gas-phase reaction AgCl(NCMe) → AgCl + MeCN, NCMe: acetonitrile / a collision-limit estimate on r2SCAN-D4//PBE0-D3(BJ) (remark: not checked against measurements) / upper-bound log10 k(p→∞) at 200 °C, with k in s⁻¹: 3.2 / upper-bound log10 k(p→∞) at 300 °C, with k in s⁻¹: 5.6 / upper-bound log10 k(p→∞) at 400 °C, with k in s⁻¹: 7.4
CH₂NCH on (110)-oriented tetragonal MoSi₂ with a mixed Mo/Si terminating layer / rev-vdW-DF2 / q_Bader(ads): -1.84 e / ΔΦ (after minus before adsorption) at one adsorbate per 1.25 nm²: -0.14 eV / maximum harmonic vibrational wavenumber of the adsorbate: 3067 cm⁻¹